According to DFT-r2SCAN, an O atom (bonded to 1 In, 1 Ga and 1 Zn; 2.64 Å from the defect) at an O vacancy holding one H (charge +1; as H on metal; the missing O was bonded to 2 Ga and 1 Zn; nearest metals Zn at 2.0 Å, Ga at 2.5 Å, Ga at 3.3 Å, In at 3.6 Å and In at 3.7 Å) in amorphous InGaZnO4 of low density (4.75 g/cm³) (remark: such values missed their lab check; a learned potential made the glass; includes a lasting rearrangement of the glass) has a ¹⁷O C_Q of 5.40 MHz and a quadrupolar asymmetry of 0.81.